First-principles data

- Hf₂Si₂O₅N₂ in the amorphous state, reaction Si-N + H2 → Si-H + H-N of one molecule with one Si-N bond, at one 1.74 Å bond picked as typical, with the attacked Si bonded to 1 O and 3 N, and the leaving N to 2 Si and 1 Hf at angles of 91° and 138° to the bond: rev-vdW-DF2 on r²SCAN+rVV10 geometries (remark: not checked against measurements; a learned potential made the glass; the search is unsure in glasses with a metal) energy of the molecular precursor state relative to the gas-phase molecule plus the empty glass -0.16 eV
- HCOOH(ads) → COOH(ads) + H(ads) on Ru(0001) at a CH₂CHCHCH₂ precoverage of 2.0 nm⁻², A = 1.02 nm²: optB88-vdW//rev-vdW-DF2 (remark: not checked against measurements) reaction energy relative to isolated adsorbed species, without coadsorbate interactions -0.78 eV
- Si-O bond breaking by acid hydrolysis (H₃O⁺, aqueous) in the Si(OSiH₃)F₂-OSiH₃ cluster model of SiO₂, without additional explicit water molecules, etchant 1 mol L⁻¹, associative route: ωB97M-V/SMD//B3LYP-D4 (remark: this method missed its lab check; with so few waters the barrier may be far off) gas-phase electronic component of the free-energy barrier at 25 °C -99.6 kJ/mol, implicit-solvent correction to the activation free energy at 25 °C 156.2 kJ/mol, ΔZPVE term in ΔG‡ (25 °C) 5.2 kJ/mol, ΔH‡_thermal (25 °C, excl. ZPE) -2.8 kJ/mol, entropy term (-TΔS) of the free energy barrier at 25 °C 43.3 kJ/mol
- the reaction Ti(C6H6)2(g) + 6 Al(CH3)2Cl(g) + 9/2 H2(g) → Al3Ti(s) + 3 Al(CH3)Cl2(g) + 2 C6H6(g) + 9 CH4(g): ωB97M(2) with measured sublimation enthalpies and rev-vdW-DF2's formation energy of the solid (remark: the same calculation in ωB97M-V missed its lab check) ΔH_rxn(298 K) -6.26 eV
- H₂O₂ adsorption on GaN(0001) covered by OH on 0.75 and H₂O on 0.25 of the top Ga atoms, coverage 0.95 per nm², reacted: split into O2H (on Ga) and H (on O), 1 O-H bond opened: RPBE-D3//r²SCAN+rVV10 (remark: not checked against measurements; the slab has an unscreened polarization field; the surface is metastable, as it has a lower form; other products may be lower) energy change on reactive adsorption of the gas-phase molecule (negative if exothermic) -0.63 eV
- α-cristobalite SiO₂(101) with a single-silanol density of 4.9 nm⁻², reaction Ta-O-H* + AlMe3 → Ta-O-AlMe2* + CH4 (next cycle's ligand exchange; following O-H* + TaCl5 → O-TaCl4* + HCl and then O-TaCl4* + H2O → O-TaCl3(OH)* + HCl and then O-TaCl3(OH)* + H2O → O-TaCl2(OH)2* + HCl and then O-TaCl2(OH)2* + H2O → O-TaCl(OH)3* + HCl and then O-TaCl(OH)3* + H2O → O-Ta(OH)4* + HCl; the grafted Ta is bonded to one O and one OH of the surface), simulation cell of area 1.63 nm²: rev-vdW-DF2//r²SCAN+rVV10 (remark: not checked against measurements) pre-reaction adsorption energy (negative = energetically favorable) -1.36 eV, reaction energy after byproduct desorption, relative to the separated reactants -2.49 eV, reaction energy at the best site found, after byproduct desorption and relative to the separated reactants -2.67 eV, reaction energy from isolated reactants to adsorbed products (before desorption) -2.56 eV, energy change on desorption of the product molecule (adsorbed → gas) 0.07 eV
- HfO₂(001) (monoclinic, clean surface), F atom (bonded to W, and to 2 Hf of the surface; one of 2 alike) of intact adsorbed WF6, adsorption density 0.95 nm⁻²: r²SCAN ΔSCF on r²SCAN+rVV10 geometries (remark: not checked against measurements; the surface is metastable, as it has a lower form; at best metastable, as a reacted form is lower; a bond of the surface opens) F 1s core-level shift (CLS) from the line of F bound to W in gas-phase WF₆ -1.42 eV, initial-state component of the F 1s binding energy shift with respect to F bound to W in gaseous WF₆ -0.09 eV, final-state component ΔE_final of the F 1s shift from F bonded to W in WF₆ gas -1.33 eV
- the reaction Ir(CH2CHCH2)* → Ir* + CH2CHCH2* on Ir(100): optB88-vdW//rev-vdW-DF2 (remark: the same calculation in rev-vdW-DF2 missed its lab check; an earlier saddle may be higher) E_TS − E_IS, with the adsorbed reactant as initial state 0.51 eV
- gaseous nOctSH, name: 1-octanethiol: G0W0@ωB97X-D3(BJ)//ωB97X-D3(BJ) E_B of occupied level 13 (numbered from the HOMO, degenerate levels grouped) 14.9 eV, E_B of occupied level 14 (numbered from the HOMO, degenerate levels grouped) 15.8 eV, E_B of occupied level 15 (numbered from the HOMO, degenerate levels grouped) 16.5 eV, E_B of occupied level 16 (numbered from the HOMO, degenerate levels grouped) 19.2 eV, E_B of occupied level 17 (numbered from the HOMO, degenerate levels grouped) 19.3 eV, E_B of occupied level 18 (numbered from the HOMO, degenerate levels grouped) 19.6 eV
- reactant complex for gas-phase abstraction from SiH₃N(CH₃)₂ by atomic bromine to give SiH₂N(CH₃)₂ and HBr, multiplicity: doublet: PBE0-D3(BJ)//ωB97X-D3(BJ) (remark: not checked against measurements) enthalpy at 298 K with respect to the infinitely separated reactants -66.6 kJ/mol
- bixbyite indium(III) oxide, La substitutional on In, In site with C2 symmetry, charge state +2: PBEsol (remark: rough, as an atom is too loosely held to be harmonic) La–O bond-stretching stiffness for each of the 2 O atoms closest to La 6.4 eV/Å², radial force constant per pair for the 3rd to 4th shortest La–O distances 5.6 eV/Å², k_stretch(La–O) for the 5th–6th nearest O 6.4 eV/Å²
- (Sc + Sb)-doped rutile TiO₂ (16-f.u. cell, Ti sites substituted with 1 Sc and 1 Sb), lowest-energy supercell configuration found, free of stress, orthorhombic Fmm2: HSE06 on r²SCAN+rVV10 geometries (remark: not checked against measurements; its symmetry isn't settled) calculated E_g 3.4 eV